PBE+D3 run on monoclinic MgZnSi2N4 in P2_1, +1.6% uniaxial strain along [100] finished: calculated smallest direct gap = 4.023 eV
DFT-PBE run on RhNi2Cu2 in I4/mmm, on the lattice of CoNi2Cu2 finished: magnetic moment = 0.24 μB/atom
PET-MAD-S 1.6 (machine-learned potential) run on tetragonal Hf2Pd in I4/mmm finished: formation energy per atom = -0.51 eV/atom
WC run on cubic Co3CdN in Pm-3m finished: magnetic moment = 0.60 μB/atom
DFT-PBEsol run on monoclinic In2Au2O3S3 in C2 finished: calculated bandgap = 0.37 eV
rVV10 run on AlP in R-3m finished: volume per atom = 21.7 Å^3/atom
DFT-PBE run on hexagonal EuAgAs in P6_3/mmc (remark: doubtful) finished: density of states within about 0.2 eV of the Fermi energy = 0.562 states/eV per atom, spin polarization around the Fermi energy = 94.15 %
PET-OMat-S (machine-learned potential) run on monoclinic La5Si5I3 in C2/m, -3% biaxial strain in the (001) plane finished: volume per atom = 28.5 Å^3/atom
DFT-PBEsol run on orthorhombic Pb3ZrTi2O9 in Pmm2, +2% biaxial strain in the (001) plane finished: largest Ti–ligand distance in the first coordination shell = 2.044 Å, strain perpendicular to the (001) plane = -3.056 %
PBE+U run on triclinic V4Pb4O13 in P1 finished: a-axis length = 7.189 Å, cell parameter along the b axis = 7.293 Å, unit cell dimension c = 7.300 Å
PW91 run on CsMn2P2 in I4/mmm, +1.6% biaxial strain in the (001) plane finished: calculated bandgap = 0.00 eV
DFT (LDA) run on orthorhombic AlB3N3P in Pmm2 finished: formation energy per atom = -0.72 eV/atom
DFT-PBE run on orthorhombic InSc2N3 in Immm finished: formation energy per atom = -1.13 eV/atom
DFT-PBEsol run on hexagonal LaZn2 in P6/mmm, +1.5% shear strain between [1-100] and [0001] finished: average nearest-neighbor distance ⟨dNN⟩ = 2.827 Å, minimum distance from La to its nearest neighbors = 3.163 Å, largest La–ligand distance in the first coordination shell = 3.506 Å
DFT-PBEsol run on trigonal Al3P2As in P3m1 finished: a-axis length = 3.917 Å, unit cell dimension c = 9.595 Å, density ρ = 2.836 g cm⁻³, average nearest-neighbor distance ⟨dNN⟩ = 2.382 Å, minimum distance from Al to its nearest neighbors = 2.369 Å, largest Al–ligand distance in the first coordination shell = 2.454 Å
DFT-PBE run on rhombohedral ordered Ta0.5Nb0.5C in R-3m, +0.75% biaxial strain in the (0001) plane finished: calculated bandgap = 0.00 eV
GFN1-xTB (tight binding) run on trigonal ordered GaP0.5As0.5 in P3m1 (remark: without LO-TO splitting) finished: highest phonon wavenumber at q = 0 (without LO–TO splitting) = 327 cm⁻¹
DFT-PBEsol run on monoclinic ordered Sc0.5In0.5N in Cm (remark: doubtful: it includes the strain energy of another functional's geometry) finished: formation energy per atom = -0.87 eV/atom
DFT-r2SCAN run on O3-sodium chromite in R-3m (remark: not the ground state) finished: largest single-site spin moment (m_max) = 2.894 μ_B
MACE-MPA-0 (machine-learned potential) run on rhombohedral BiRu2AsO6 in R3, +0.5% biaxial strain in the (0001) plane (remark: doubtful: it relaxed to a cell whose proportions differ from the given one's by over 8%) finished: E_strain = 0.316 meV per atom, ⟨σ∥⟩ (tension positive) = 0.806 GPa
DFT-r2SCAN run on HfZr3Se8 in P-43m finished: volume per atom = 23.9 Å^3/atom
DFT-r2SCAN run on Sr2MnO4 in I4/mmm, +2% uniaxial strain along [110] (remark: doubtful) finished: calculated bandgap = 1.00 eV
r2SCAN+D3(BJ)-ATM run on monoclinic aluminum chloride (AlCl3) in C2/m finished: mh* (harmonic average over directions) = 1.570 m_0
DFT-PBE run on ferroelectric lithium tantalate (remark: without LO-TO splitting) finished: highest phonon wavenumber at q = 0 (without LO–TO splitting) = 886 cm⁻¹
DFT-PBE run on orthorhombic TiTaGe4 in F222 finished: density ρ = 8.833 g cm⁻³, average nearest-neighbor distance ⟨dNN⟩ = 2.647 Å, a-axis length = 5.062 Å, cell parameter along the b axis = 8.699 Å, unit cell dimension c = 8.868 Å, average Ta-site bond length (10 nearest neighbors) = 2.813 Å
PET-OMat-S (machine-learned potential) run on cubic YPtCu4 in F-43m finished: volume per atom = 14.6 Å^3/atom
DFT-PBEsol run on triclinic K2Li8NbSbO10 in P1 finished: density ρ = 3.550 g cm⁻³, average nearest-neighbor distance ⟨dNN⟩ = 1.990 Å, a-axis length = 5.792 Å, cell parameter along the b axis = 5.895 Å, unit cell dimension c = 8.109 Å, average Sb-site bond length (5 nearest neighbors) = 1.989 Å
DFT-r2SCAN run on monoclinic ordered GaP0.375As0.625 in P2, -0.75% uniaxial strain along [100] finished: mh* (harmonic average over directions) = 0.179 m_0, E_strain = 0.542 meV per atom, axial stress under uniaxial loading (tensile positive) = -1.011 GPa
DFT-PBEsol run on orthorhombic ordered IrGe0.5Si0.5 in Pmn2_1, -2% uniaxial strain along [100] finished: largest Ge–ligand distance in the first coordination shell = 2.790 Å, avg. transverse strain εT = 0.702 %
SevenNet-l3i5 (machine-learned potential) run on rhombohedral ordered ZrS1.75Se0.25 in R3m finished: volume per atom = 24.4 Å^3/atom
GFN1-xTB (tight binding) run on hexagonal boron nitride finished: lowest zone-center optical phonon frequency (negative if imaginary) = 18.31 cm⁻¹
GW (G0W0 from PBE) run on orthorhombic bismuth antimonate (BiSbO4) in Cmmm, +2.4% uniaxial strain along [001] finished: calculated smallest direct gap = 2.525 eV